DFT results

formula; symmetry; system; theory; remark; result
Zn3CuO; Pm-3m; on the lattice of Ni3CuO; GGA-PBEsol; -; calculated E_gap 0.00 eV
C4H12Al2B12Cl12; P21/c; at 1 GPa; DD-r2SCANH; -; calculated smallest direct gap 5.953 eV
PdTe; Fm-3m; +1% (001) biaxial strain; r²SCAN; -; lowest ω_opt(Γ) (< 0 if imaginary) 126.3 cm-1
ZrPo; P63/mmc; +1.5% uniaxial strain along [1-100]; MS1; doubtful; average Fermi velocity 3.741 10⁵ m/s